DFT results

According to MACE-MPA-0 (machine-learned potential), Pb2ZrTiO6 (space group Pmm2) (+2.25% biaxial strain in the (010) plane, other dimensions held) (remark: doubtful: it relaxed to a cell whose proportions differ from the given one's by over 8%) has a strain-induced change in total energy of 7.478 meV/atom and an average in-plane normal stress (+ tensile, − compressive) of 3.360 GPa.